Calculated properties

formula  case  theory  remark  shortest Ta–Cl bond length [Å]  length of the longest tantalum–chlorine bond [Å]  bond length between adsorbate Ta and surface N [Å]  height relative to the topmost heavy atom of the surface before adsorption [Å]
β-Si3N4(0001) with 6.0 NH2 and 6.0 NH per nm²  Ta atom (in Cl4Ta; bonded to 4 Cl, and to N of the surface) of the adsorbed product of the step N-H* + TaCl5 → N-TaCl4* + HCl, coverage 0.67 per nm²  r2SCAN+rVV10  the product may have lower forms  2.35  2.39  1.79  1.8